Simulation summary

crystal & space group & system & method & ¹³C hyperfine A-tensor eigenvalue closest to zero [MHz] & intermediate-magnitude principal value of the ¹³C hyperfine tensor [MHz] & A(¹³C) principal value (largest in magnitude) [MHz] & core spin-polarisation contribution to the ¹³C Fermi contact term [MHz] \\
\hline
carbon & Fd-3m & fluorine at a substitutional site (F_C), charge +2, spin 1/2, about C3v symmetry, nucleus: C with 4 C at 1.47 to 1.57 Å, 1.47 Å from the atom with the most spin, mean of 3 alike & HSE06 & -8.12 & -11.4 & -11.6 & 1.51 \\
4H-carborundum & - & nitrogen interstitial (N_i), 4H polytype, charge 0, spin 1/2, about Cs symmetry, nucleus: C with 4 Si at 1.84 to 1.89 Å, 3.83 Å from the atom with the most spin & HSE06 & 10.9 & 11.0 & 16.1 & -1.36 \\